Computed values

* SrIr₂InSn (P4/nmm): r2SCAN bulk modulus B0 112 GPa
* α-copper molybdate: r2SCAN bulk modulus B0 56 GPa [experimental value: CuMoO4 (γ, P-1): bulk modulus 68 GPa (powder, third-order Birch-Murnaghan fit, B0' = 3.1, high-pressure XRD)]
* Ru2Sb3Te (Pm): r2SCAN bulk modulus B0 116 GPa
* PrMgSn (I4/mmm): r2SCAN bulk modulus B0 56 GPa
* Nb₂MoSb (Ama2): r2SCAN bulk modulus B0 200 GPa
* C₁₄H₁₃NO₃S (P1̄): r2SCAN+rVV10 bulk modulus B0 12 GPa
* MgAu6Sn (P4/mmm): r2SCAN bulk modulus B0 117 GPa
* Bi3IrO7 (Cmcm): r2SCAN bulk modulus B0 150 GPa
* KTaSiS5 (P-1): r2SCAN bulk modulus B0 21 GPa
* ZnCoSnF₆ (P312): r2SCAN+U bulk modulus B0 77 GPa
* Nd₄O₄Se₃ (Amm2): r2SCAN bulk modulus B0 88 GPa
* VRhPdAu (P4mm): r2SCAN bulk modulus B0 184 GPa
* Y₅RhTe₄ (I4/mmm): r2SCAN+rVV10 bulk modulus B0 65 GPa
* Nb₄SnB₂P (P6̄m2): r2SCAN bulk modulus B0 182 GPa
* Nb2Fe5GeB2 (P4/mbm): r2SCAN bulk modulus B0 196 GPa
* ScCoSb (P6̄2m): r2SCAN bulk modulus B0 105 GPa
* calcium fluoride phosphate (Ca₅(PO₄)₃F) (P6₃/m): r2SCAN bulk modulus B0 95 GPa [experimental value: bulk modulus 94 GPa (fluorapatite, mineral, ultrasonic)]
* KAu₅ (P6/mmm): r2SCAN bulk modulus B0 92 GPa
* Ca₃Ag₃Sb₂As (P6̄2m): r2SCAN bulk modulus B0 58 GPa
* Hf₂Pt₃ (I4/mmm): r2SCAN bulk modulus B0 201 GPa
* Ga₄As₃N (P4̄3m): r2SCAN bulk modulus B0 88 GPa
* Nd₂MoC₂ (P4₂/mnm): r2SCAN bulk modulus B0 130 GPa
* potassium nickel(IV) periodate (KNiIO₆) (P312): r2SCAN bulk modulus B0 63 GPa
* Fe₂Co₃Ni (Cmmm): r2SCAN bulk modulus B0 202 GPa